Computed values

DFT-PBE run on ZnPtMg2 [#123], on the lattice of Li2PtZn finished: density of states within about 0.2 eV of the Fermi level = 0.297 states/eV per atom
DFT (LDA) run on Cs2CdSeSO6 [R-3m], R-3m order with 100% unlike pairs (remark: doubtful: it includes the strain energy of another functional's geometry) finished: formation energy = -1.6 eV per atom
MACE-MPA-0 (machine-learned potential) run on Ag9InSnSb [P4mm] finished: volume = 20 Å³ per atom
MACE-MPA-0 (machine-learned potential) run on AlGaRb6O6 [#8] finished: shear modulus (Hill average) = 11.74 GPa, Young's modulus (Hill average) = 31.42 GPa
DFT (r2SCAN) run on Ga7InAs8 [Pm] finished: density = 5.329 g/cm³, mean distance to the nearest neighbour = 2.460 Å, lattice constant a = 6.648 Å, lattice constant b = 8.069 Å, lattice constant c = 6.984 Å, β of the conventional cell = 90.00 °
DFT-PBEsol run on W3Ta3C5 [#8] finished: formation energy = -0.3 eV per atom
MACE-MPA-0+D3(BJ) (machine-learned potential) run on TiZrSr2O6 [#123] finished: volume = 13 Å³ per atom
DFT-PBE run on TaVSe5 [I4mm], at 6 GPa finished: magnetic moment = 0.0 μB per atom
DFT-PBE run on Zr2HfBa3O9 [#123] (remark: doubtful) finished: hole mass (harmonic mean over directions) = 1.221 m_e
DFT-PBEsol run on BiPO4 [Cmcm], +0.75% biaxial strain in the (010) plane finished: calculated band gap = 3.8 eV; vs experiment: unstrained BiPO4 (phase not stated): optical gap = 4.2 eV (Tauc-type extrapolation, hydrothermal powder, UV-Vis diffuse reflectance)
PET-OMat-S (machine-learned potential) run on HfAl2CaO6 [#44], at 4 GPa finished: volume = 10 Å³ per atom
DFT-PBEsol run on As4Ga3AlN8 [P3m1] finished: calculated band gap = 0.0 eV
r2SCAN0 run on CaSr2F6 [#71], +2.4% biaxial strain in the (001) plane finished: calculated band gap = 10.1 eV
RPBE run on SnO2 [#194] finished: calculated smallest direct gap = 1.494 eV; vs experiment: SnO2 (P42/mnm): band gap = 3.6 eV (n-type)
DFT (r2SCAN) run on CoIr2NiSi4 [Pm], at 12 GPa finished: volume = 12 Å³ per atom
DFT (r2SCAN) run on TiHfSi2C4 [#156], +3% biaxial strain in the (0001) plane finished: calculated smallest direct gap = 1.423 eV